r2SCAN+rVV10 run on Al-doped antipolar orthorhombic Pbca Hf0.25Zr0.75O2 with 12.5% Al on the cation sites and 3.12% charge-compensating O vacancies on the O sites, 0 GPa, Zr21Hf7Al4O62 quasirandom supercell, single configuration (remark: not checked against measurements; a more distorted form of the stress-free polar phase is lower) finished: relative energy (polar Pca2_1 phase = 0) = 3.5 meV per formula unit
TASK run on O vacancy near the amorphous La2O3/amorphous HfO2 interface, 2.2 Å from interface 2 in a-HfO2, coordinated by 4 Hf (remark: one site in one model; the same calculation in HSE06 missed its lab check) finished: effective correlation energy U (negative for negative-U behavior), charge state 0 = 0.84 eV, effective correlation energy U (negative for negative-U behavior), charge state -1 = 0.06 eV
RPBE ΔSCF on r2SCAN+rVV10 geometries run on clean Co(0001), C atom (bonded to H and 2 C, and to Co of the surface) of intact adsorbed MgCp2, adsorbate coverage of 1.19 per nm² (remark: its lab check passed, but had no case like this; partly dissociated, with a bond stretched by over 18%; at best metastable, as a reacted form is lower) finished: E_B(C 1s) (E_F = 0, calibrated to one experimental line) = 284.45 eV
RPBE//rev-vdW-DF2 run on dissociation of adsorbed Cp2MoH2 into adsorbed CpMoH2 and Cp on the Mo(110) surface bearing 11.4 O per square nanometre, slab area 1.75 × 10⁻¹⁴ cm² per cell (remark: an adsorbate's ring lies on the surface, and has nearly left its metal; the layer has a lower arrangement that the search missed; the barrier may be far too high, as the path may not begin at the reactant's lowest pose; the saddle has no imaginary mode on a rigid slab; the layer rearranges into a higher form than its reference, and a lower one may exist; the reactant is unbound in this method, so this means little) finished: transition-state energy relative to the adsorbed reactant = 0.84 eV
r2SCAN on HSE06 geometries run on baddeleyite (ZrO2), Sr_Zr-N_O complex, charge +2, spin 1/2, on the O site with 3 Zr at a mean 2.09 Å, about C1 symmetry, nucleus: Zr with 7 O at 2.01 to 2.35 Å, 3.15 Å from the atom with the most spin finished: e²qQ/h (⁹¹Zr) = -37.9 MHz, Voronoi spin population of the atom = 0.011 electrons
r2SCAN molecular dynamics run on hydroxylated monoclinic HfO2(001), with 7.6 bridging OH per nm², then modified (added HF: 5.7 per nm²), recoil ejection of HfF from the surface, 13.02 eV recoil of HfF as a whole along the outward surface normal, 5 Hf-O and 1 Hf-F bonds to the surface, Hf 1.93 Å below the highest atom, 1.06 nm² cell, 0 K, single trajectory, departing fragment = kicked atoms plus any ligands still attached, minus any atoms that broke away (remark: may be off, as the trajectory didn't conserve energy well) finished: magnetic moment within the departing fragment's atomic spheres at 200.8 fs = 0.00 μ_B, magnetic moment within the departing fragment's atomic spheres at 263.8 fs = 0.00 μ_B, magnetic moment within the departing fragment's atomic spheres at 347.6 fs = 0.00 μ_B, magnetic moment within the departing fragment's atomic spheres at 435.7 fs = 0.00 μ_B, magnetic moment within the departing fragment's atomic spheres at 515.44 fs = 0.00 μ_B
r2SCAN+rVV10 run on hydroxylated α-Al2O3(0001), with 15.3 bridging OH per nm², band of the bend of OH bonded to three Al (the lower in wavenumber of 2 such; one mode per cell) at the reacting site after the step O-SiMe3* + AlMe3 → O-AlMe2* + SiMe4 (earlier: SiMe3(NMe2) binds at O-H and loses NMe2 as HNMe2), 1.4 nm² cell (remark: the product may have lower forms; less sure, as it couples to atoms that were held) finished: relative weight of the specified vibration in the band = 77 %
PBEsol ΔSCF on r2SCAN geometries run on zinc-blende InP (F-43m), Mg on In's site next to Si on In's site, charge 0, atom: P with 1 Si at 2.27 Å, 1 Mg at 2.58 Å and 2 In at 2.60 Å, 2.3 Å from the defect (remark: such values missed their lab check, which had only other elements; one k-point can split like atoms by about 0.3 eV) finished: P 2p core-level shift (CLS) referenced to the ideal bulk crystal = 0.12 eV
harmonic transition-state theory on r2SCAN+rVV10//rev-vdW-DF2 run on decomposition of Al(C2H5)3F* to Al(C2H5)2F* + C2H5* on D0₂₃-structured (I4/mmm) ZrAl3(110) with Al termination (remark: the same calculation in rev-vdW-DF2 missed its lab check on barriers) finished: log10 of the forward rate constant in s⁻¹ at 200 °C = 6.6, log10 of the forward rate constant in s⁻¹ at 300 °C = 7.8, log10 of the forward rate constant in s⁻¹ at 400 °C = 8.7, log10 of the reverse rate constant in s⁻¹ at 300 °C, per site at unit coverages = 3.8
DFT-PBEsol run on o-Hf0.5Zr0.5O2 (Pca2₁, polar), biaxially strained (+3%) (011) film, single Hf16Zr16O64 SQS, coherent polarization reversal, O-crossing path through Pbcm (cation planes traversed) (remark: not checked against measurements) finished: ferroelectric switching barrier = 145.1 meV per formula unit, spontaneous polarisation along c, taken as half the switched charge = 73.0 μC cm⁻²
HSE06 on r2SCAN geometries run on amorphous indium zinc oxide with an atomic In:Zn ratio of 1:2, In atom (bonded to 5 O; 3.09 Å from the defect) at an O vacancy with one H 4.2 Å away (charge -1; as H on metal; the missing O was bonded to 2 In and 2 Zn; the metals nearest to the vacant site are In at 1.6 Å, Zn at 2.0 Å, Zn at 2.5 Å, In at 3.1 Å and Zn at 3.3 Å) (remark: such values missed their lab check, which had only other elements; a learned potential made the glass; it may ionize in a larger cell; metals trap two of the electrons, and in HSE06 such forms are almost never as stable as charge +1) finished: ¹¹⁵In NQCC (C_Q) = -239 MHz
DFT-r2SCAN run on tetragonal (P42/nmc) Hf0.5Zr0.5O2 co-doped with 3.12 at.% Ba and 6.25 at.% Ta (cation basis), 0 GPa, Zr15Hf14Ta2BaO64 quasirandom supercell, single configuration (remark: not checked against measurements; the tetragonal cell is distorted, and is tetragonal only on average) finished: shortest axis of the pseudocubic unit cell = 5.101 Å, second-longest pseudocubic lattice parameter = 5.114 Å, largest pseudocubic lattice parameter = 5.309 Å
RPBE//r2SCAN+rVV10 run on Si(100)-(2×1), with one NH2 and one H on each dimer, and every NH2 on the same side of the row, reaction N-H* + SiH2Cl2 → N-SiH2Cl* + HCl (first ligand exchange), 1.18 nm² cell (remark: r2SCAN+rVV10 missed its lab check on barriers; a barrierless path may exist; a lower path may exist; the saddle covers only part of the step) finished: barrier height referenced to the adsorbed state = 0.55 eV
HSE06 on r2SCAN geometries run on amorphous multicomponent oxide with In, Ga and Zn cations in a mole ratio of 4:1:1, O atom (bonded to 2 In, 1 Ga and 1 Zn; 3.72 Å from the defect) at an O vacancy holding two H (charge +2; as one H on metal and a hydroxyl; the missing O was bonded to 3 In and 1 Zn; nearest metals In at 2.1 Å, In at 2.3 Å, Zn at 2.3 Å, In at 2.6 Å and Ga at 3.3 Å) (remark: such values missed their lab check; a learned potential made the glass) finished: C_Q(¹⁷O) = 2.10 MHz
DFT (LDA) run on (Zn, Zr) co-doped layered hexagonal AlN with 8.33% Zn and 8.33% Zr on the cation sites, layers held flat, epitaxially strained to the (0001) plane of the wurtzite phase at +3% biaxial strain, single Al40Zn4Zr4N48 SQS (remark: the same calculation in HSE06 missed its lab check) finished: theoretical energy band gap (counting any defect levels) = 1.84 eV
r2SCAN+rVV10 run on a shorted capacitor of tetragonal (P4mm) BaTiO3 (001) on SrO-ended SrRuO3(001) and under TiN(001), 17 cation planes thick, ending in TiO2, cubic perovskite SrRuO3 and rock-salt TiN strained to fit the film, abrupt single-domain model, polarized away from the top interface, reached by spontaneous reversal from the opposite polarity (remark: not checked against measurements; the top electrode is strained by up to 6.1%; sensitive to spin; carriers spilled into the film in r2SCAN+rVV10, so barriers and fields reflect a pinned band edge, not the interface) finished: D (mid-film) = 35.5 μC cm⁻²